With r²SCAN+rVV10, we obtain for SmBe2ScS5 in C2221 an E_f of -1.7 eV/atom.
With r²SCAN+rVV10, we obtain for Li2BaTe2 in P-3m1 an E_f of -1.5 eV/atom.
With r²SCAN+rVV10, we obtain for CuAg2P in P1 an E_f of 0.0 eV/atom.
Calculations on Pd13S2 in P-1 with DFT (r2SCAN) yield an E_f of -0.1 eV/atom.
Calculations on Zr12MnAu3 in Fm-3 with DFT-PBEsol yield an E_f of -0.3 eV/atom.
With r²SCAN+U, we obtain for NiZr2O5 in P21/c an E_f of -3.1 eV/atom.
With DFT (r2SCAN), we obtain for Ni3ScF15 in P-1 (no spin) an E_f of -2.1 eV/atom.
With DFT (r2SCAN), we obtain for Be2InSi2N5 in P21 an E_f of -1.1 eV/atom.
Calculations on Co3RhSi2 in R-3m with DFT (r2SCAN) yield an E_f of -0.4 eV/atom.
With DFT (r2SCAN), we obtain for MgCuZn3 in P63/mmc an E_f of 0.0 eV/atom.
With DFT (r2SCAN), we obtain for SrCoSb2S5 in I4/mcm an E_f of -0.7 eV/atom.
Calculations on Ti3Mn2FeN in F-43m with DFT (r2SCAN) yield an E_f of -0.7 eV/atom.
With DFT (r2SCAN), we obtain for Y9C in R-3m an E_f of -0.1 eV/atom.
Calculations on monoclinic zirconium molybdate in C2/c with DFT (r2SCAN) yield an E_f of -2.5 eV/atom.
With DFT (r2SCAN), we obtain for AuGaHfO3 in P21/c an E_f of -2.4 eV/atom.
With r²SCAN+rVV10, we obtain for orthorhombic calcium metaplumbate an E_f of -2.0 eV/atom.
Calculations on LaZrO2 in P21212 with DFT (r2SCAN) yield an E_f of -2.9 eV/atom.
Calculations on HfSnWSe6 in P2 with r²SCAN+rVV10 yield an E_f of -0.8 eV/atom.
With r²SCAN+rVV10, we obtain for K3Mn5Al2TiO16 in P1 an E_f of -2.5 eV/atom.
Calculations on CoSc2VN4 in Cmcm with DFT (r2SCAN) yield an E_f of -1.1 eV/atom.
Calculations on Ca2Ni6AlO14 in P21/m with DFT (r2SCAN) yield an E_f of -1.6 eV/atom.
Calculations on In3N in P3m1 with DFT (r2SCAN) yield an E_f of 0.0 eV/atom.
With r²SCAN+rVV10, we obtain for LaPtPO in P63/mmc an E_f of -2.0 eV/atom.
Calculations on GaSiO2 in Amm2 with DFT (r2SCAN) yield an E_f of -2.2 eV/atom.